DFT results

r2SCAN on HSE06 geometries run on o-hafnium oxide (Pca2₁), V_O, charge -1, spin 1/2, on the O site with 4 Hf at a mean 2.18 Å, about C1 symmetry, nucleus: Hf with 6 O at 2.08 to 2.40 Å, with the most spin (remark: hardly checked against measurements for such a metal; the electron may be partly the host's own; the orbital term is left out, and may be large; the isotropic part lacks core polarization) finished: isotropic ¹⁷⁷Hf hyperfine coupling a = -10.5 MHz, axial ¹⁷⁷Hf hyperfine coupling b (A∥ = a + 2b) = 3.82 MHz
DD-PBE0 on HSE06 geometries run on HZO (HfZrO₄) (Pc), nearest-neighbor V_O–V_Hf pair, polar orthorhombic phase, Hf and Zr in alternate (001) planes, charge -3, spin 1/2, on the O site with 2 Hf and 1 Zr at a mean 2.11 Å, about C1 symmetry, nucleus: Hf with 7 O at 2.04 to 2.24 Å, 3.4 Å from the atom with the most spin (remark: hardly checked against measurements for such a metal; the isotropic part lacks core polarization) finished: isotropic ¹⁷⁷Hf hyperfine coupling a = 9.60 MHz, axial ¹⁷⁷Hf hyperfine coupling b (A∥ = a + 2b) = -0.20 MHz
HSE06 hybrid DFT run on HfSiO4 (I41/amd), vacancy of Si, charge -2, spin 1, about C2 symmetry, nucleus: Hf with 8 O at 1.93 to 2.37 Å, 4.42 Å from the atom with the most spin, mean of 2 alike (remark: this charge is never the stable one; the isotropic part lacks core polarization) finished: isotropic ¹⁷⁷Hf hyperfine coupling a = 2.97 MHz, axial ¹⁷⁷Hf hyperfine coupling b (A∥ = a + 2b) = 0.37 MHz